Computed values

| crystal | system | method | remark | O 1s binding energy shift in the initial-state approximation, relative to the O mean in the pristine film [eV] | initial-state contribution to the O 1s binding energy shift, referenced to the same atom with no defect present [eV] |
|---|---|---|---|---|---|
| amorphous InGaZnO4 (a-InGaZnO4) | O atom (bonded to 1 In, 1 Ga and 1 Zn; to 2 In, 1 Ga and 1 Zn without the defect; 2.47 Å from the defect) at interstitial H (charge -1; as H on metal; nearest metals In at 1.9 Å, In at 2.2 Å, Ga at 2.6 Å, Ga at 2.6 Å and Zn at 2.8 Å) | r²SCAN | not checked against measurements; a learned potential made the glass; usually not the lowest form at this charge; without the cell's charged background, about 0.2 eV higher per unit of positive charge; with the core hole its sign may differ | -0.17 | -0.34 |